Simulation summary

crystal & system & functional & remark & result \\
\hline
amorphous InGaZnO₄ cooled from the melt at 270 K/ps & O atom (neighbours Ga at 1.83 Å (which has 4 O), Zn at 2.07 Å (4 O), In at 2.19 Å (5 O), In at 2.40 Å (6 O)), defect-free, quenched sample 2, rearranged to a lower form, 1 eV broadening, energy scale calibrated to ZnO's measured peak & LAK with a full core hole on r2SCAN geometries & such values missed their lab check; a learned potential made the glass & O K-edge XANES onset energy at σ = 0.25 Mb 531.98 eV; O K-edge XAS intensity-weighted average energy (IWAE, 528–548 eV) 538.45 eV; X-ray absorption peak energy Ep (O K edge, 1st of 2 peaks) 533.8 eV; energy of the 2nd of 2 peaks in the O K-edge XANES 537.9 eV \\
amorphous In-Ga oxide (In:Ga = 1:1) & O atom (neighbours In at 2.12 Å (which has 5 O), In at 2.19 Å (6 O), In at 2.22 Å (6 O), Ga at 2.22 Å (5 O)), defect-free, quenched sample 2, 1 eV broadening, energy scale calibrated to ZnO's measured peak & LAK with a full core hole on r2SCAN geometries & such values missed their lab check; a learned potential made the glass & O K-edge XANES onset energy at σ = 0.25 Mb 531.22 eV; O K-edge XAS intensity-weighted average energy (IWAE, 528–548 eV) 538.25 eV; X-ray absorption peak energy Ep (O K edge, 1st of 2 peaks) 532.5 eV; energy of the 2nd of 2 peaks in the O K-edge XANES 539.5 eV \\
amorphous oxide with a metal composition of In:Ga:Zn = 1:1:2 & O atom (neighbours Ga at 1.81 Å (which has 4 O), In at 2.04 Å (5 O), In at 2.17 Å (6 O)), defect-free, quenched sample 4, rearranged to a lower form, 1 eV broadening, energy scale calibrated to ZnO's measured peak & LAK with a full core hole on r2SCAN geometries & such values missed their lab check; a learned potential made the glass & O K-edge XANES onset energy at σ = 0.25 Mb 532.06 eV; O K-edge XAS intensity-weighted average energy (IWAE, 528–548 eV) 538.43 eV; X-ray absorption peak energy Ep (O K edge, 1st of 3 peaks) 534.9 eV; energy of the 2nd of 3 peaks in the O K-edge XANES 538.0 eV; hν at O K-edge XAS peak 3 of 3 540.0 eV \\
amorphous oxide with a metal composition of In:Ga:Zn = 4:1:1 & O atom (neighbours Ga at 1.81 Å (which has 4 O), In at 2.18 Å (6 O), In at 2.20 Å (5 O); 2.52 Å from the defect) at an O vacancy (charge +2; the missing O was bonded to 3 In and 1 Ga; nearest metals In at 2.2 Å, Ga at 2.2 Å, In at 2.4 Å, In at 2.7 Å and Zn at 3.0 Å), 1 eV broadening, energy scale calibrated to ZnO's measured peak & r2SCAN with half a core hole & such values missed their lab check; a learned potential made the glass; includes a lasting rearrangement of the glass & O K-edge XANES onset energy at σ = 0.25 Mb 531.31 eV; O K-edge XAS intensity-weighted average energy (IWAE, 528–548 eV) 538.45 eV; X-ray absorption peak energy Ep (O K edge, 1st of 3 peaks) 534.2 eV; energy of the 2nd of 3 peaks in the O K-edge XANES 538.9 eV; hν at O K-edge XAS peak 3 of 3 546.0 eV \\
amorphous In-Ga oxide (In:Ga = 3:1) & mean spectrum of 8 random O atoms, defect-free, quenched sample 4, 1 eV broadening, energy scale calibrated to ZnO's measured peak & r2SCAN with a full core hole & such values missed their lab check; a learned potential made the glass & O K-edge XANES onset energy at σ = 0.25 Mb 531.79 eV; O K-edge XAS intensity-weighted average energy (IWAE, 528–548 eV) 538.48 eV; X-ray absorption peak energy Ep (O K edge, 1st of 2 peaks) 533.6 eV; energy of the 2nd of 2 peaks in the O K-edge XANES 538.1 eV \\
amorphous oxide with a metal composition of In:Ga:Zn = 3:1:1 & O atom (neighbours Ga at 1.84 Å (which has 4 O), Zn at 1.97 Å (4 O), In at 2.21 Å (6 O)), defect-free, quenched sample 3, 1 eV broadening, energy scale calibrated to ZnO's measured peak & LAK with a full core hole on r2SCAN geometries & such values missed their lab check; a learned potential made the glass & O K-edge XANES onset energy at σ = 0.25 Mb 531.84 eV; O K-edge XAS intensity-weighted average energy (IWAE, 528–548 eV) 538.59 eV; X-ray absorption peak energy Ep (O K edge, 1st of 4 peaks) 533.8 eV; energy of the 2nd of 4 peaks in the O K-edge XANES 536.7 eV; hν at O K-edge XAS peak 3 of 4 538.3 eV; energy of the 4th of 4 peaks in the oxygen K-edge X-ray absorption spectrum 541.9 eV \\
amorphous oxide with a metal composition of In:Ga:Zn = 1:3:2 & O atom (of those within 4 Å) whose 1s level changes most at an O vacancy (charge 0) & r2SCAN with a full core hole & such values missed their lab check; a learned potential made the glass & site-averaged oxygen K-edge X-ray absorption onset for the 3 atoms bound to 1 indium and 2 gallium (taken at 0.25 Mb after 1 eV broadening and calibration to the experimental peak of ZnO) 531.95 eV; onset energy E_onset of the O K absorption edge at 0.25 Mb (average of the 3 sites with a first coordination shell of 1 In, 2 Ga and 1 Zn, 1 eV broadening, calibrated against the measured ZnO peak) 532.28 eV; centroid of the O K-edge X-ray absorption spectrum between 528 and 548 eV, broadened by 1 eV, aligned to the experimental peak of ZnO and averaged over 16 sites 538.67 eV; min E_centroid across 16 sites for O K-edge XAS (528–548 eV, 1 eV broadening, calibrated on the measured ZnO peak) 538.27 eV; center of gravity of the O K-edge absorption spectrum between 528 and 548 eV (broadened by 1 eV, calibrated against the measured peak of ZnO, highest of 16 sites) 538.96 eV; 1-standard-deviation spread in the center of gravity of the O K-edge absorption spectrum over 16 sites 0.18 eV \\
amorphous oxide with a metal composition of In:Ga:Zn = 10:1:1 & O atom (neighbours In at 2.04 Å (which has 5 O), In at 2.14 Å (6 O), In at 2.17 Å (6 O)), defect-free, quenched sample 3, rearranged to a lower form, 1 eV broadening, energy scale calibrated to ZnO's measured peak & r2SCAN with a full core hole & such values missed their lab check; a learned potential made the glass & O K-edge XANES onset energy at σ = 0.25 Mb 531.46 eV; O K-edge XAS intensity-weighted average energy (IWAE, 528–548 eV) 538.26 eV; X-ray absorption peak energy Ep (O K edge, 1st of 3 peaks) 533.4 eV; energy of the 2nd of 3 peaks in the O K-edge XANES 536.1 eV; hν at O K-edge XAS peak 3 of 3 538.4 eV \\
amorphous oxide with a metal composition of In:Ga:Zn = 1:2:1 & O atom (of a hydroxyl; neighbours Ga at 1.90 Å (which has 4 O), Ga at 1.97 Å (5 O); H at 0.971 Å; 0.97 Å from the defect) at interstitial H (charge +1; as a hydroxyl; nearest metals Ga at 2.4 Å, Ga at 2.4 Å, Zn at 2.4 Å, Ga at 2.7 Å and Zn at 2.8 Å), 1 eV broadening, energy scale calibrated to ZnO's measured peak & LAK with a full core hole on r2SCAN geometries & such values missed their lab check; a learned potential made the glass & O K-edge XANES onset energy at σ = 0.25 Mb 534.27 eV; O K-edge XAS intensity-weighted average energy (IWAE, 528–548 eV) 539.38 eV; X-ray energy at which the O K-edge absorption has its only peak 536.4 eV \\
amorphous oxide with a metal composition of In:Ga:Zn = 2:1:1 & O atom (neighbours In at 2.08 Å (which has 6 O), In at 2.16 Å (5 O), In at 2.26 Å (5 O), In at 2.26 Å (6 O)), defect-free, quenched sample 3, 1 eV broadening, energy scale calibrated to ZnO's measured peak & r2SCAN with half a core hole & such values missed their lab check; a learned potential made the glass & O K-edge XANES onset energy at σ = 0.25 Mb 531.23 eV; O K-edge XAS intensity-weighted average energy (IWAE, 528–548 eV) 538.38 eV; X-ray absorption peak energy Ep (O K edge, 1st of 3 peaks) 533.0 eV; energy of the 2nd of 3 peaks in the O K-edge XANES 538.4 eV; hν at O K-edge XAS peak 3 of 3 541.5 eV \\
amorphous Ga₂O₃ & O atom (neighbours Ga at 1.85 Å (which has 5 O), Ga at 1.85 Å (5 O), Ga at 1.96 Å (5 O)), defect-free, quenched sample 2, 1 eV broadening, energy scale calibrated to ZnO's measured peak & r2SCAN with a full core hole & such values missed their lab check; a learned potential made the glass & O K-edge XANES onset energy at σ = 0.25 Mb 532.78 eV; O K-edge XAS intensity-weighted average energy (IWAE, 528–548 eV) 539.28 eV; X-ray absorption peak energy Ep (O K edge, 1st of 3 peaks) 534.5 eV; energy of the 2nd of 3 peaks in the O K-edge XANES 539.3 eV; hν at O K-edge XAS peak 3 of 3 547.0 eV \\
amorphous In-Ga-Zn oxide (In:Ga:Zn = 5:1:6) & O atom (neighbours In at 2.06 Å (which has 6 O), In at 2.07 Å (5 O), Zn at 2.25 Å (5 O), In at 2.27 Å (6 O)), defect-free, quenched sample 1, 1 eV broadening, energy scale calibrated to ZnO's measured peak & LAK with a full core hole on r2SCAN geometries & such values missed their lab check; a learned potential made the glass & O K-edge XANES onset energy at σ = 0.25 Mb 531.82 eV; O K-edge XAS intensity-weighted average energy (IWAE, 528–548 eV) 538.22 eV; X-ray absorption peak energy Ep (O K edge, 1st of 3 peaks) 534.1 eV; energy of the 2nd of 3 peaks in the O K-edge XANES 538.3 eV; hν at O K-edge XAS peak 3 of 3 539.7 eV \\
amorphous oxide with a metal composition of In:Ga:Zn = 3:1:2 & O atom (neighbours Ga at 1.85 Å (which has 5 O), Zn at 1.97 Å (4 O), Zn at 2.02 Å (4 O), In at 2.25 Å (4 O); 2.87 Å from the defect) at an O vacancy (charge 0; the missing O was bonded to 2 In and 1 Ga; nearest metals In at 1.5 Å, In at 1.6 Å, Ga at 2.9 Å, Ga at 3.1 Å and In at 3.4 Å), 1 eV broadening, energy scale calibrated to ZnO's measured peak & LAK with a full core hole on r2SCAN geometries & such values missed their lab check; a learned potential made the glass; it may ionize in a larger cell; includes a lasting rearrangement of the glass & O K-edge XANES onset energy at σ = 0.25 Mb 531.86 eV; O K-edge XAS intensity-weighted average energy (IWAE, 528–548 eV) 538.98 eV; X-ray absorption peak energy Ep (O K edge, 1st of 3 peaks) 535.0 eV; energy of the 2nd of 3 peaks in the O K-edge XANES 540.2 eV; hν at O K-edge XAS peak 3 of 3 543.3 eV \\
amorphous oxide with a metal composition of In:Ga:Zn = 2:1:2 & O atom (neighbours Ga at 1.90 Å (which has 4 O), Zn at 1.99 Å (4 O), In at 2.23 Å (6 O), In at 2.27 Å (5 O)), defect-free, quenched sample 4, rearranged to a lower form, 1 eV broadening, energy scale calibrated to ZnO's measured peak & r2SCAN with half a core hole & such values missed their lab check; a learned potential made the glass & O K-edge XANES onset energy at σ = 0.25 Mb 532.18 eV; O K-edge XAS intensity-weighted average energy (IWAE, 528–548 eV) 538.68 eV; X-ray absorption peak energy Ep (O K edge, 1st of 2 peaks) 535.4 eV; energy of the 2nd of 2 peaks in the O K-edge XANES 537.7 eV \\
a-In-Zn-O (cation ratio In:Zn = 1:1) & mean spectrum of 8 random O atoms, defect-free, quenched sample 2, 1 eV broadening, energy scale calibrated to ZnO's measured peak & r2SCAN with half a core hole & such values missed their lab check; a learned potential made the glass & O K-edge XANES onset energy at σ = 0.25 Mb 531.06 eV; O K-edge XAS intensity-weighted average energy (IWAE, 528–548 eV) 538.23 eV; X-ray absorption peak energy Ep (O K edge, 1st of 2 peaks) 533.4 eV; energy of the 2nd of 2 peaks in the O K-edge XANES 537.9 eV \\
amorphous oxide with a metal composition of In:Ga:Zn = 1:3:6 & O atom (neighbours Ga at 1.88 Å (which has 4 O), Zn at 1.93 Å (4 O), Zn at 1.96 Å (4 O)), defect-free, quenched sample 3, 1 eV broadening, energy scale calibrated to ZnO's measured peak & r2SCAN with a full core hole & such values missed their lab check; a learned potential made the glass & O K-edge XANES onset energy at σ = 0.25 Mb 532.42 eV; O K-edge XAS intensity-weighted average energy (IWAE, 528–548 eV) 538.28 eV; X-ray energy at which the O K-edge absorption has its only peak 535.3 eV \\